Calculated properties

We ran optB88-vdW//rev-vdW-DF2 on CH$_{3}$CCH$_{2}$(a) → CH$_{3}$CCH(a) + H(a) on the Al-terminated (110) face of Al$_{3}$Ti (remark: the same calculation in rev-vdW-DF2 missed its lab check) and found that its activation energy (E$_{a}$) relative to the adsorbed reactant state is 0.51 eV.
We ran RPBE//rev-vdW-DF2 on Si–N bond cleavage in SiN* to form Si* and N* on Si-terminated PtSi(011) (axis convention b < a < c) (remark: the surface itself rearranges) and found that its activation energy (E$_{a}$) relative to the adsorbed reactant state is 1.47 eV.
When the bond scission of adsorbed SiH$_{3}$N(CH$_{3}$)$_{2}$ that gives N(CH$_{3}$)$_{2}$* and SiH$_{3}$* on the Si-terminated (10$\bar{1}$2) surface of NbSi$_{2}$ is calculated with r2SCAN+rVV10//rev-vdW-DF2 (remark: the same calculation in rev-vdW-DF2 missed its lab check; the saddle has no imaginary mode on a rigid slab; it probably has a faster way to split), the activation energy (E$_{a}$) relative to the adsorbed reactant state is 0.38 eV and the TS energy vs. gas-phase reactant is -1.45 eV.
When bond scission in Mo(HCl)NCl₂* to give MoNCl₂* and HCl* on a β-Mo₂N(001) slab terminated by Mo and N atoms is calculated with r2SCAN+rVV10//rev-vdW-DF2 (remark: the same calculation in rev-vdW-DF2 missed its lab check; a bond is so stretched that an adsorbate may be little more than its pieces), the activation energy (E$_{a}$) relative to the adsorbed reactant state is 0.11 eV.